Calculations on the point defect C_i^0 in intermetallic CaY8 (I4/mmm) (27-atom host supercell) with r2SCAN+D3(BJ) yield a N(E) within ~0.4 eV of E_F of 1.538 states/eV per atom.

With HSE12s, we obtain for VRh2Ga (P4/mmm) a N(E) within ~0.4 eV of E_F of 0.517 states/eV per atom.

With r2SCAN+rVV10, we obtain for Ti substituting for Ni in L10 NiPt (P4/mmm) (1 in 16) a N(E) within ~0.4 eV of E_F of 0.993 states/eV per atom, a near-E_F spin polarization of -57.64 %, a total magnetic moment per cell of 18.14 μB and a largest on-site spin moment of 0.959 μB.

With HSE06, we obtain for intermetallic ScAu8Ga2 (C2/m) a N(E) within ~0.4 eV of E_F of 0.224 states/eV per atom.

Calculations on As6Ba3Ir3NiRu2 (F222) with BEEF-vdW yield a N(E) within ~0.4 eV of E_F of 0.583 states/eV per atom.

With rev-vdW-DF2, we obtain for the point defect Ag_Zr in WC-type zirconium monotelluride (site fraction 1/18) a N(E) within ~0.4 eV of E_F of 0.441 states/eV per atom.

With HSE06, we obtain for the point defect Sr_Nb^0 in Sr3Nb4O12 (strontium niobium oxide) (Im-3) (38-atom host supercell) a N(E) within ~0.4 eV of E_F of 0.075 states/eV per atom.

Calculations on intermetallic Sc3CoAg2 (Cmmm) with r2SCAN yield a N(E) within ~0.4 eV of E_F of 0.719 states/eV per atom.

With r2SCAN, we obtain for bcc tungsten a N(E) within ~0.4 eV of E_F of 0.429 states/eV per atom.

Calculations on Ca3Cu2Ni2As4 (P-3m1) with LDA yield a N(E) within ~0.4 eV of E_F of 0.383 states/eV per atom.

With MGGAC, we obtain for Ni substituting for Co in NbIrCo4 (F-43m) (1 in 16) a N(E) within ~0.4 eV of E_F of 0.880 states/eV per atom, a near-E_F spin polarization of -54.40 %, a total magnetic moment per cell of 28.69 μB and a largest on-site spin moment of 1.968 μB.

With r2SCAN+SOC, we obtain for the point defect Si_Al (10-fold site) in intermetallic NiAl5 (I4/mcm) (site fraction 1/40) a N(E) within ~0.4 eV of E_F of 0.273 states/eV per atom.